DFT results

melt-quenched amorphous InGaZnO$_4$ (quench rate 270 K/ps), Zn atom (bonded to 4 O; 2.48 Å from the defect) at interstitial H (charge +1; as a hydroxyl; nearest metals Zn at 2.4 Å, Zn at 2.5 Å, Ga at 2.6 Å, In at 2.8 Å and Zn at 2.8 Å)
functional: HSE06 on r2SCAN geometries
remark: such values missed their lab check; a learned potential made the glass; includes a lasting rearrangement of the glass; the sign means little, as η is near 1
⁶⁷Zn quadrupolar coupling constant C_Q: -15.3 MHz